When the (100) surface plane of CV$_{3}$ (space group Pmmn) (d$_{slab}$ = 4.1 Å) is calculated with r2SCAN, the vacuum work function is 4.42 eV.
When the (010) surface plane of GeSe$_{6}$Sn$_{5}$ (space group C2/m) (d$_{slab}$ = 18.7 Å) is calculated with r2SCAN, the vacuum work function is 4.18 eV.
When the (110) surface plane of Mo$_{2}$NbW (space group F$\bar{4}$3m) (d$_{slab}$ = 9.0 Å) is calculated with HSE06 (remark: doubtful), the vacuum work function is 4.62 eV.
When the (10$\bar{1}$0) surface plane of GeNi$_{3}$Ta$_{2}$ (space group P6$_{3}$/mmc) (d$_{slab}$ = 8.4 Å) is calculated with PBEsol, the vacuum work function is 4.50 eV.